Calculated properties

According to r2SCAN+rVV10, triclinic C12H20Cl8N2Ni3O2 (#2) has a hole mass (at 6° from [1−10]) of 17 m_e.

At the r2SCAN+rVV10 level, orthorhombic RbAuUTeSe2 (#63) shows a hole mass (along a) of 0.72 m_e, a hole mass (along c) of 2.3 m_e and a hole mass (along b) of 40 m_e.

According to r2SCAN, tetragonal TlPrMo2O8 (#126) has a hole mass (in the ab plane) of 1.8 m_e and a hole mass (along c) of 9.1 m_e.

According to r2SCAN+U, NiSiO3 (C2/c) has a hole mass (along c) of 1.6 m_e and a hole mass (along b) of 3.4 m_e.

At the r2SCAN+rVV10 level, orthorhombic K2CaCdP2 (#72) shows a hole mass (along a) of 0.69 m_e, a hole mass (along c) of 1.4 m_e and a hole mass (along b) of 5.1 m_e.

At the r2SCAN+rVV10 level, tetragonal CuInCl4 (#82) shows a hole mass (in the ab plane) of 13 m_e and a hole mass (along c) of 40 m_e.

At the r2SCAN+rVV10 level, tetragonal Ba4In2Te2S5 (#127) shows a hole mass (in the ab plane) of 0.67 m_e and a hole mass (along c) of 1.9 m_e.

At the r2SCAN+rVV10 level, C3H12F3N (Pnma) shows a hole mass (along b) of 7.8 m_e, a hole mass (along a) of 18 m_e and a hole mass (along c) of 26 m_e.

At the r2SCAN+U+rVV10 level, orthorhombic NaCoBr3 (#40) shows a hole mass (along a) of 0.96 m_e and a hole mass (along c) of 19 m_e.

At the r2SCAN level, monoclinic Sr2Mg3H10 (#12) shows a hole mass (at 2° from c) of 0.78 m_e, a hole mass (along b) of 1.4 m_e and a hole mass (at 2° from the normal to the bc plane) of 3.0 m_e.

At the r2SCAN+rVV10 level, orthorhombic Au4BrCl3 (#35) shows a hole mass (along b) of 0.54 m_e, a hole mass (along a) of 0.56 m_e and a hole mass (along c) of 13 m_e.

At the r2SCAN+U level, orthorhombic perovskite yttrium orthocobaltite shows a hole mass (along a) of 5.0 m_e, a hole mass (along b) of 5.7 m_e and a hole mass (along c) of 9.0 m_e.

At the r2SCAN level, InS (I4/mmm) shows a hole mass (in the ab plane) of 0.23 m_e and a hole mass (along c) of 0.59 m_e.

At the r2SCAN+rVV10 level, RbCdScCl6 (P-31c) shows a hole mass (in the ab plane) of 7.6 m_e.

According to r2SCAN, K2RhS2 (Immm) has a hole mass (along a) of 0.82 m_e and a hole mass (along c) of 23 m_e.

According to r2SCAN, Tl3Bi(AsO4)2 (P-3m1) has a hole mass (in the ab plane) of 1.2 m_e and a hole mass (along c) of 1.3 m_e.